Simulation summary

Ir (No. 225), Bi solute substituting for Ir at the 60° dislocation with Burgers vector 1/2⟨110⟩, Burgers vector 1/2⟨110⟩, line along ⟨110⟩, glide plane (111), one defect per 8.1 Å of line / PBEsol / distance between Bi and its closest neighboring atom in the bulk 2.75 angstrom / Lowdin charge of Bi, bulk 0.10 e
an extra Bi atom in organosilicate glass (SiCOH) with two methyl groups to three Si, charge +1, mean over cells' lowest sites / r²SCAN (remark: this method missed its lab check; the glass is a bond-switching model) / shortest Bi–X distance (X = any atom) 1.79 angstrom